Simulation summary

gaseous SiMe3(CH2tBu), name: trimethyl(neopentyl)silane by G0W0@ωB97X-D3(BJ)//ωB97X-D3(BJ) => E_B of occupied level 7 (numbered from the HOMO, degenerate levels grouped) 13.7 eV, E_B of occupied level 8 (numbered from the HOMO, degenerate levels grouped) 14.1 eV, E_B of occupied level 9 (numbered from the HOMO, degenerate levels grouped) 14.4 eV, E_B of occupied level 10 (numbered from the HOMO, degenerate levels grouped) 14.9 eV, E_B of occupied level 11 (numbered from the HOMO, degenerate levels grouped) 15.4 eV, E_B of occupied level 12 (numbered from the HOMO, degenerate levels grouped) 15.7 eV